- non-crystalline SiO2 with 4.1 surface OH groups per square nanometer, reaction [C6H4N3]* + RuO4 → [C6H4N3]O2RuO2* at a full inhibitor layer of benzotriazole (bound by benzotriazole + OH* → C6H4N3* + H2O; 2.1 per nm²), supercell area of 1.45 nm²: optB88-vdW//r²SCAN+rVV10 (remark: not checked against measurements; one patch of a glass that a learned potential made; the slab has a lower form) apparent barrier (transition state vs. separated reactants) 0.03 eV, energy barrier with respect to the adsorbed state 0.75 eV, reaction energy from the separated reactants to the adsorbed products -0.75 eV